Computed values

- orthorhombic Ag2MnSbSe4 (Pmn2_1, No. 31): r2SCAN+rVV10 magnetisation 0.22 T, spin polarisation at Fermi level 11 %
- K2MgNpO6 (Fm-3m): DFT (r2SCAN) magnetisation 0.085 T, spin polarisation at Fermi level -100 %
- monoclinic intermetallic Fe2Pd8Bi (C2/m, No. 12): DFT (r2SCAN) magnetisation 0.57 T, spin polarisation at Fermi level -44 %
- orthorhombic actinium neptunium oxide (Ac3NpO7) (Cmcm, No. 63): DFT (r2SCAN) magnetisation 0.12 T